Sc4In3YN8 (Pm) / revTPSS / directionally averaged hole effective mass (harmonic mean): 0.587 mₑ
ordered Hf0.25Zr0.75O2 (Pmmm) / GGA-PBEsol / conduction-band effective mass: 0.77 mₑ
Ge2SnSiO8 (Immm), ε_biax = -2.4% in the (010) plane / GGA-PBEsol / conduction-band effective mass: 0.29 mₑ
Mn2ZnCoGe2 (P-6m2) / r²SCAN (remark: doubtful: it includes the strain energy of another functional's geometry) / enthalpy of formation: 0.01 eV per atom
MgGeN2 (R3m) / GGA-PBE (remark: doubtful: it includes the strain energy of another functional's geometry) / enthalpy of formation: -0.33 eV per atom
TiVSi2 (Cmmm) / PET-MAD-S 1.6 (machine-learned potential) / volume: 13.6 A^3/atom
La2AgInSb4 (P-4m2) / LDA / electronic density of states near the Fermi level (within about 0.2 eV): 0.432 states/eV per atom
ZrTi5N6 (C2/m) / GGA-PBEsol / minimum first-shell coordination distance d_min of Zr: 2.192 Å / largest Zr–ligand distance in the first coordination shell: 2.192 Å
BN (P-6m2), initial symmetry P-6m2 / LDA / Hill shear modulus: 97.08 GPa / VRH Young's modulus: 236.5 GPa / second-order elastic constant C11: 907.8 GPa / second-order elastic constant C12: 208.2 GPa / second-order elastic constant C13: -0.26 GPa; vs experiment: BN (cubic (c-BN), F-43m): shear modulus = 405 GPa; BN (hexagonal, P63/mmc): Young's modulus = 85.5 GPa (ceramic, 298 K, hot-pressed, parallel to pressing direction)
GeSiN2O (P21), +2.25% equibiaxial strain in (100), other strain components zero / GW (G0W0 from PBE) / calculated minimum direct band gap: 5.232 eV
L12 NiAu3, +3% [110] uniaxial strain / GGA-PBEsol / density ρ: 17.17 g/cm^3 / nearest-neighbor distance averaged over all atoms: 2.793 Å / minimum first-shell coordination distance d_min of Au: 2.793 Å / largest Au–ligand distance in the first coordination shell: 2.892 Å / strain averaged over the two transverse directions: -1.255 %
ordered Ta3Ge0.5Si0.5 (Pm-3), ε_biax = +1% in the (001) plane / MACE-MPA-0 (machine-learned potential) / volume: 16.6 A^3/atom
FeS2 (Pnnm), on the lattice of FeSe2 / r²SCAN / lowest ω_opt(Γ) (< 0 if imaginary): 157.2 cm⁻¹
ZrCr2N3 (P-3m1) / GGA-PBEsol / net spin moment: 0.81 μB per atom
Li3PS4 (I-42m), +2% [110] uniaxial strain / optB88-vdW / calculated minimum direct band gap: 2.625 eV
Sn2Si4C5Ge (P3m1) / PET-OMat-S (machine-learned potential) / lowest ω_opt(Γ) (< 0 if imaginary): 57.05 cm⁻¹